Calculations on ordered Hf₀.₂₅Zr₀.₂₅Ti₀.₅O₂ (C222, no. 21) (-2% biaxial strain in the (100) plane) with r2SCAN (remark: doubtful) yield a hole mass (harmonic mean over directions) of 2.360 m_e. With PBE, we obtain for In₂BN₃ (Cmc2₁, no. 36) a hole mass (harmonic mean over directions) of 0.902 m_e.